When an O atom (neighbours Zn at 1.98 Å (which has 4 O), In at 2.09 Å (5 O), In at 2.16 Å (5 O), In at 2.16 Å (5 O)) in amorphous InGaZnO₄ (sample 1, generated by quenching, no defect introduced, smeared by 1 eV, energy axis anchored to the peak position measured for ZnO) is calculated with r2SCAN with half a core hole (remark: such values missed their lab check; a learned potential made the glass), the rising-edge energy at 0.25 Mb in the O K-edge absorption spectrum is 531.77 eV, the E_centroid (O K-edge XAS, 528–548 eV) is 538.85 eV, the O K-edge XAS peak position (1st of 5 peaks) is 533.4 eV, the hν at the 2nd of 5 O K-edge absorption maxima is 536.3 eV, the photon energy at the 3rd of 5 O K-edge absorption maxima is 539.5 eV and the X-ray absorption peak energy E_p (O K edge, 4th of 5 peaks) is 541.8 eV.